Computed values

When Ru2PtCoAl4 [P4/mmm] is calculated with OFR2, the DOS within ~0.4 eV of E<sub>F</sub> is 0.430 states/eV per atom.
When aluminum incorporated on the cadmium sublattice (site 2 of 3) in Mg<sub>3</sub>Cd<sub>3</sub>SSe<sub>5</sub> [Cm] (1-in-9 replacement) is calculated with rev-vdW-DF2, the theoretical maximum bandgap in the neighbourhood of the Fermi energy is 1.521 eV and the theoretical ε(lowest unoccupied) − ε(highest occupied) is 0.000 eV.
We ran HSEsol on the (100) surface of ScPd2Cu [I4/mmm] (6.0 Å film) and found that its theoretical band gap is 0.00 eV.
We ran optPBE-vdW on a 2D sheet of ordered ZrS<sub>1.5</sub>Se<sub>0.5</sub> and found that its theoretical maximum bandgap in the neighbourhood of the Fermi energy is 0.943 eV and its theoretical ε(lowest unoccupied) − ε(highest occupied) is 0.943 eV.
We ran OFR2 on molybdenum incorporated on the chromium sublattice (site 1 of 2) in HfNb<sub>2</sub>Cr<sub>2</sub>N<sub>5</sub> [R3m] (1-in-8 replacement) and found that its largest local magnetic moment (spin contribution) is 2.512 Bohr magnetons.
When Sr<sub>3</sub>PbO<sub>5</sub> [P-43m] is calculated with MACE-MPA-0 (machine-learned potential), the Hill shear modulus is 15.28 GPa, the Young's modulus (Voigt–Reuss–Hill average) is 42.88 GPa, the second-order elastic constant C<sub>11</sub> is 87.68 GPa, the second-order elastic constant C<sub>12</sub> is 66.36 GPa, the second-order elastic constant C<sub>44</sub> is 19.46 GPa and the highest zone-center phonon frequency of the computed cell is 561.8 1/cm.
When In2PAs [Pmc21] is calculated with HSE06 hybrid DFT, the conduction-band effective mass is 0.06 m0.
We ran HSE06 hybrid DFT on a neutral selenium vacancy (site 1 of 3) in BaAg<sub>2</sub>GeSSe<sub>3</sub> [P1] (supercell size: 32 atoms) and found that its theoretical maximum bandgap in the neighbourhood of the Fermi energy is 1.531 eV and its theoretical ε(lowest unoccupied) − ε(highest occupied) is 1.531 eV.
When a thin (001)-oriented layer of InSe (about 9 Å thick, with aluminum in place of the outermost indium) is calculated with DFT (PBEsol), the average nearest-neighbour interatomic distance is 2.760 Å, the geometric thickness (center to center of the outermost atoms) is 5.748 Å and the substituent–host NN distance in the slab is 2.645 Å.
When Mo<sub>2</sub>W<sub>6</sub>Cr [Immm] is calculated with r2SCAN meta-GGA, the crystallographic density D<sub>x</sub> is 16.15 g/cm³, the average nearest-neighbour interatomic distance is 2.691 Å, the cell parameter a is 3.140 Å, the b is 9.393 Å, the c is 9.393 Å and the average distance from Mo to its 8 nearest neighbors is 2.718 Å.
When a (100)-oriented Mn<sub>2</sub>Hg<sub>5</sub> surface [P4/mbm] (9.7 Å thin film) is calculated with r2SCAN meta-GGA, the E<sub>vac</sub> − E<sub>F</sub> is 4.07 eV.
When a (100)-oriented YIrZn surface [Cmcm] (6.2 Å thin film) is calculated with HSEsol, the E<sub>vac</sub> − E<sub>F</sub> is 3.60 eV.